DFT results

Y5Rh6In (space group Immm) | DFT (r2SCAN) (remark: metallic, and in good metals electrons carry most of the heat) | bulk over shear modulus 2.97 | longitudinal sound speed 4.59 km/s | transverse sound speed 2.21 km/s | mean sound speed 2.49 km/s | Debye temperature 276 K | minimum lattice thermal conductivity 0.70 W/(m K)